At the r2SCAN+rVV10 level, F-43m ZnS(110) on R-3c Ba3W2O9(11-23) shows an ideal work of separation of 0.545 J m-2, a shortest interatomic distance across the interface of 1.96 Å and an interface dipole of 1.56 eV.
According to r2SCAN+rVV10, P2/c InNbO4(010) on I-42d AgInS2(101) has an ideal work of separation of 0.763 J m-2, a shortest interatomic distance across the interface of 2.09 Å and an interface dipole of -0.588 eV.
According to r2SCAN+rVV10, the cubic Li2S(110)/orthorhombic LiC(112) interface, coincidence cell 3 has an ideal work of separation of 0.962 J m-2, a shortest interatomic distance across the interface of 2.13 Å and an interface dipole of 0.264 eV.
At the r2SCAN+rVV10 level, the orthorhombic MoP2(010)/cubic MgAg(110) interface shows an ideal work of separation of 1.45 J m-2, a shortest interatomic distance across the interface of 2.43 Å and a ΔΦ (MoP2 relative to MgAg) of 0.801 eV.